Cs2KInSb2 (space group Ibam)
functional: r2SCAN + SOC
r2SCAN-calculated gap including spin-orbit effects: 1.16 eV

FeZr$_2$Sb (space group P2$_1$/m), Mössbauer signal from 121Sb nuclei
functional: r2SCAN
δ$_{IS}$ (Sb, rel. to InSb): 2.11 mm/s
Sb quadrupole coupling constant: -1.06 mm/s
zz component of the Sb electric-field-gradient tensor in its principal axis system: 2.42 ×10²¹ V/m²
η of the EFG at Sb: 0.83

Ir$_6$Zr$_5$Sc (space group C2/m), Mössbauer signal from 193Ir nuclei
functional: r2SCAN
average isomer shift relative to Ir metal: 1.35 mm/s

Cs3TlTe4 (space group Immm)
functional: HSE06
calculated direct band gap: 0.83 eV
calculated E$_g$^SOC: 0.56 eV
calculated smallest direct gap including spin–orbit coupling (SOC): 0.68 eV

Sc$_2$AsSe (space group R$\bar{3}$m)
functional: r2SCAN
imaginary dielectric function ε$_2$ (interband only) at 3 eV: 8.0
imaginary dielectric function ε$_2$ (interband only) at 5 eV: 10

MnCdNaCl$_5$ (space group C2/c)
functional: r2SCAN+U+rVV10
zz component of the Na electric-field-gradient tensor in its principal axis system: 0.99 ×10²¹ V/m²
η of the EFG at Na: 0.59
Na NQCC (absolute value): 2.48 MHz
max. NQR freq. (Na): 1.31 MHz
zz component of the Cd electric-field-gradient tensor in its principal axis system: -5.31 ×10²¹ V/m²
η of the EFG at Cd: 0.75

ordered Ta$_{0.6875}$Nb$_{0.3125}$ (space group Pm)
functional: r2SCAN
Ta 5d PDOS at E$_F$ (states/eV/Ta atom): 1.10
Nb 4d PDOS at E$_F$ (states/eV/Nb atom): 1.06

C10H12O4S (space group P21)
functional: r2SCAN+rVV10
C46: -2.4 GPa

ScIr2O6 (space group P-31m)
functional: r2SCAN
zz component of the Sc electric-field-gradient tensor in its principal axis system: -0.63 ×10²¹ V/m²
η of the EFG at Sc: 0.00
Sc NQCC (absolute value): 3.35 MHz
max. NQR freq. (Sc): 0.718 MHz
zz component of the O electric-field-gradient tensor in its principal axis system: -7.30 ×10²¹ V/m²
η of the EFG at O: 0.47

MgCa$_2$N$_2$ (space group P2$_1$/c)
functional: r2SCAN shifted to the HSE06 gap
refractive index extrapolated to infinite wavelength: 2.28
high-frequency relative permittivity: 5.19
refractive index at 589 nm: 2.44
Δn(λ → ∞): 0.138
optical anisotropy Δn (589 nm): 0.195
lowest photon energy with direct absorption coefficient α$_{dir}$ ≥ 1 μm⁻¹: 2.70 eV

RhPuH$_3$ (space group Pm$\bar{3}$m)
functional: r2SCAN
net magnetization: 1.29 T
Fermi-level spin polarization: 74 %

VNpCsBr$_6$ (space group P312)
functional: r2SCAN+U
mean atoms-in-molecules (AIM) charge on Cs: 0.89 e
mean atoms-in-molecules (AIM) charge on Np: 2.00 e
mean atoms-in-molecules (AIM) charge on V: 1.37 e
mean atoms-in-molecules (AIM) charge on Br: -0.71 e

Ga$_2$Cu$_6$Ca$_3$ (space group Im$\bar{3}$m)
functional: r2SCAN
unscreened plasma frequency: 3.83 eV
Fermi-surface rms average of v$_F$: 4.09 ×10⁵ m/s
ρλ: 15.1 ×10⁻¹⁶ Ω m²

ZnTi$_2$C (space group R$\bar{3}$m)
functional: r2SCAN
cell volume per atom: 13.5 Å³ per atom

GaPt$_6$Sr$_2$B (space group R$\bar{3}$m)
functional: r2SCAN
number of electrons in occupied 5d states per Pt atom: 9.1
DOS-weighted average of E − E$_F$ over occupied Pt 5d states: -3.01 eV
number of electrons in occupied 4s states per Ga atom: 1.3
DOS-weighted average of E − E$_F$ over occupied Ga 4s states: -7.13 eV
number of electrons in occupied 4p states per Ga atom: 2.4
DOS-weighted average of E − E$_F$ over occupied Ga 4p states: -3.34 eV

NbI$_2$F$_2$ (space group Immm)
functional: r2SCAN+rVV10
ΔH$_f$: -1.94 eV per atom